First-principles data

formula; case; functional; remark; log_10 k(100 °C) for barrier crossing by the adsorbed reactant (k in s⁻¹); log_10 k(200 °C) for barrier crossing by the adsorbed reactant (k in s⁻¹); log_10 k(300 °C) for barrier crossing by the adsorbed reactant (k in s⁻¹); log_10 k(400 °C) for barrier crossing by the adsorbed reactant (k in s⁻¹)
α-cristobalite SiO2(101) with 4.9 single silanols per nm²; "reaction O-GaEt2* + H2O2 → O-GaEt(OOH)* + C2H6 (co-reactant's ligand exchange; following O-H* + GaEt3 → O-GaEt2* + C2H6; the grafted Ga is bonded to one O and one OH of the surface), 1.63 nm² cell"; transition-state theory on rev-vdW-DF2//r2SCAN+rVV10; r2SCAN+rVV10 missed its lab check on barriers; 0.9; 3.3; 4.9; 6.0